{"formula": "BaGeSiO₅", "sg": "Pna2₁", "xc": "a search for surface states (r²SCAN)", "computed extension of filled surface states into the gap from the valence band edge [eV]": 0.14}